First-principles data

Formula & Case & Functional & Remark & Result \\
\hline
amorphous-phase LaAlO$_{3}$ & reaction La-O + HBr → La-Br + H-O of one molecule with one La-O bond, at one 2.32 Å bond picked for a low product, with the attacked La bonded to 6 O, and the leaving O to 4 La at angles of 108°, 112° and 126° to the bond, in the product & r2SCAN+rVV10 & a learned potential made the glass; other bonds change too; the molecule falls apart with no barrier; the attacked bond doesn't fully break & distance from the attacked La to the leaving O 2.47 Å; distance from the attacked La to the molecule's Br 3.08 Å; distance from the molecule's Br to the transferred H 3.40 Å; distance from the leaving O to the transferred H 1.00 Å \\
amorphous-phase La$_{2}$O$_{3}$ & reaction La-O + H2O → La-OH + H-O of one molecule with one La-O bond, at one 2.34 Å bond picked as typical, with the attacked La bonded to 7 O, and the leaving O to 4 La at angles of 96°, 102° and 102° to the bond, at the transition state & r2SCAN+rVV10 & a learned potential made the glass; other bonds change too; the attacked bond doesn't fully break & distance from the attacked La to the leaving O 2.44 Å; distance from the attacked La to the molecule's O 2.94 Å; distance from the molecule's O to the transferred H 1.31 Å; distance from the leaving O to the transferred H 1.08 Å \\